DFT results

One HF molecule in a-GeSe2 was studied in PBE0-D3(BJ) on r2SCAN+rVV10 geometries (remark: not checked against measurements; a learned potential made the glass), where its solution energy at the lowest site (from the free gas, negative if bound, median over 5 cells) equals -0.39 eV.

One N2 molecule in amorphous GeO2 was studied in r2SCAN on r2SCAN+rVV10 geometries (remark: not checked against measurements; a learned potential made the glass), where its solution energy at the lowest site (from the free gas, negative if bound, median over 5 cells) equals -0.07 eV.